{"formula": "amorphous oxide with a metal composition of In:Ga:Zn = 4:1:1", "case": "In atom (bonded to 6 O; 2.69 Å from the defect) at interstitial H (charge +1; as a hydroxyl; nearest metals In at 2.4 Å, In at 2.6 Å, In at 2.7 Å, Zn at 2.7 Å and In at 3.1 Å)", "xc": "LAK on r2SCAN geometries", "remark": "such values missed their lab check, which had only other elements; a learned potential made the glass", "quadrupole coupling C_Q of ¹¹⁵In [MHz]": 313}
{"formula": "amorphous In-Ga-Zn oxide (In:Ga:Zn = 3:1:2)", "case": "In atom (bonded to 5 O; to 4 O without the defect; 3.44 Å from the defect) at interstitial H (charge +1; as a hydroxyl; nearest metals In at 2.5 Å, Zn at 2.5 Å, Zn at 2.5 Å, Ga at 2.7 Å and Ga at 3.0 Å)", "xc": "r2SCAN meta-GGA", "remark": "such values missed their lab check, which had only other elements; a learned potential made the glass", "quadrupole coupling C_Q of ¹¹⁵In [MHz]": 167, "field-gradient asymmetry η": 0.85}
{"formula": "amorphous oxide with a metal composition of In:Ga:Zn = 2:2:1", "case": "In atom (bonded to 5 O at 2.06 to 2.26 Å), defect-free, quenched sample 3", "xc": "HSE06 on r2SCAN geometries", "remark": "such values missed their lab check, which had only other elements; a learned potential made the glass", "quadrupole coupling C_Q of ¹¹⁵In [MHz]": 298}
{"formula": "amorphous oxide with a metal composition of In:Ga:Zn = 4:2:3", "case": "In atom (bonded to 6 O; to 5 O without the defect; 2.57 Å from the defect) at interstitial H (charge +1; as a hydroxyl; nearest metals Zn at 2.3 Å, In at 2.6 Å, In at 2.6 Å, Zn at 2.6 Å and In at 3.0 Å)", "xc": "r2SCAN meta-GGA", "remark": "such values missed their lab check, which had only other elements; a learned potential made the glass; the structure isn't a minimum in HSE06; includes a lasting rearrangement of the glass", "quadrupole coupling C_Q of ¹¹⁵In [MHz]": 316, "field-gradient asymmetry η": 0.68}
{"formula": "amorphous oxide with a metal composition of In:Ga:Zn = 2:1:1", "case": "In atom (bonded to 6 O at 2.10 to 2.23 Å), defect-free, quenched sample 4", "xc": "r2SCAN with semicore states", "remark": "such values missed their lab check, which had only other elements; a learned potential made the glass; the sign means little, as η is near 1", "quadrupole coupling C_Q of ¹¹⁵In [MHz]": -110}
{"formula": "amorphous phase of InGaZnO4 (270 K/ps quench)", "case": "In atom (bonded to 4 O; to 5 O without the defect; 3.07 Å from the defect) at an O vacancy (charge +2; the missing O was bonded to 1 In and 2 Zn; nearest metals Zn at 2.6 Å, Zn at 2.7 Å, In at 3.1 Å, Zn at 3.5 Å and Ga at 3.6 Å)", "xc": "LAK on r2SCAN geometries", "remark": "such values missed their lab check, which had only other elements; a learned potential made the glass; includes a lasting rearrangement of the glass", "quadrupole coupling C_Q of ¹¹⁵In [MHz]": -293}
{"formula": "amorphous In-Ga-Zn oxide (In:Ga:Zn = 3:1:1)", "case": "In atom (bonded to 6 O; 3.84 Å from the defect) at an O vacancy (charge 0; the missing O was bonded to 3 In and 1 Ga; nearest metals In at 1.7 Å, Ga at 1.7 Å, In at 2.6 Å, In at 2.8 Å and In at 3.5 Å)", "xc": "LAK on r2SCAN geometries", "remark": "such values missed their lab check, which had only other elements; a learned potential made the glass", "quadrupole coupling C_Q of ¹¹⁵In [MHz]": -182}
{"formula": "amorphous oxide with a metal composition of In:Ga:Zn = 5:1:3", "case": "In atom (bonded to 6 O; 2.55 Å from the defect) at interstitial H (charge -1; as a hydroxyl; nearest metals Ga at 2.4 Å, Ga at 2.5 Å, In at 2.6 Å, Zn at 3.0 Å and In at 3.1 Å)", "xc": "r2SCAN meta-GGA", "remark": "such values missed their lab check, which had only other elements; a learned potential made the glass; it may ionize in a larger cell; metals trap two of the electrons, and in HSE06 such forms are almost never as stable as charge +1; includes a lasting rearrangement of the glass", "quadrupole coupling C_Q of ¹¹⁵In [MHz]": -106, "field-gradient asymmetry η": 0.71}
{"formula": "amorphous In2O3 (a-In2O3)", "case": "In atom (bonded to 6 O; 3.62 Å from the defect) at interstitial H (charge +1; as a hydroxyl; nearest metals In at 2.6 Å, In at 2.6 Å, In at 2.6 Å, In at 3.1 Å and In at 3.5 Å)", "xc": "LAK on r2SCAN geometries", "remark": "such values missed their lab check, which had only other elements; a learned potential made the glass", "quadrupole coupling C_Q of ¹¹⁵In [MHz]": -128}
{"formula": "amorphous In-Zn mixed oxide with a molar In-to-Zn ratio of 1:1", "case": "In atom (bonded to 6 O; 2.72 Å from the defect) at an O vacancy (charge +2; the missing O was bonded to 4 In; nearest metals In at 2.1 Å, In at 2.3 Å, In at 2.6 Å, In at 2.7 Å and Zn at 3.0 Å)", "xc": "r2SCAN meta-GGA", "remark": "such values missed their lab check, which had only other elements; a learned potential made the glass; includes a lasting rearrangement of the glass", "quadrupole coupling C_Q of ¹¹⁵In [MHz]": 199, "field-gradient asymmetry η": 0.89}
{"formula": "amorphous oxide with a metal composition of In:Ga:Zn = 2:1:2", "case": "In atom (neighbours O at 2.10, 2.19, 2.22, 2.27 and 2.28 Å; H at 1.89 Å; nearest metal In at 3.24 Å; 1.89 Å from the defect) at an O vacancy holding two H (charge 0; as two H on metals; the missing O was bonded to 2 In and 2 Zn; nearest metals In at 2.2 Å, In at 2.2 Å, Zn at 2.6 Å, Zn at 3.1 Å and In at 3.7 Å)", "xc": "HSE06 on r2SCAN geometries", "remark": "such values missed their lab check, which had only other elements; a learned potential made the glass; the sign means little, as η is near 1", "quadrupole coupling C_Q of ¹¹⁵In [MHz]": -122, "field-gradient asymmetry η": 0.90}
{"formula": "amorphous In-Ga mixed oxide with a molar In-to-Ga ratio of 3:1", "case": "In atom (bonded to 5 O and 1 H; to 6 O without the defect; 2.02 Å from the defect) at an O vacancy holding one H (charge +1; as H on metal; the missing O was bonded to 3 In and 1 Ga; nearest metals In at 2.1 Å, In at 2.4 Å, In at 2.5 Å, Ga at 3.2 Å and Ga at 3.4 Å)", "xc": "LAK on r2SCAN geometries", "remark": "such values missed their lab check, which had only other elements; a learned potential made the glass; includes a lasting rearrangement of the glass; the sign means little, as η is near 1", "quadrupole coupling C_Q of ¹¹⁵In [MHz]": -123}
{"formula": "amorphous In-Zn mixed oxide with a molar In-to-Zn ratio of 1:3", "case": "In atom (bonded to 6 O at 2.12 to 2.35 Å), defect-free, quenched sample 4", "xc": "r2SCAN meta-GGA", "remark": "such values missed their lab check, which had only other elements; a learned potential made the glass; the sign means little, as η is near 1", "quadrupole coupling C_Q of ¹¹⁵In [MHz]": 135, "field-gradient asymmetry η": 0.97}
{"formula": "amorphous In-Zn oxide (In:Zn = 5:1)", "case": "In atom (bonded to 6 O at 2.10 to 2.26 Å), defect-free, quenched sample 1", "xc": "r2SCAN meta-GGA", "remark": "such values missed their lab check, which had only other elements; a learned potential made the glass", "quadrupole coupling C_Q of ¹¹⁵In [MHz]": 64, "field-gradient asymmetry η": 0.85}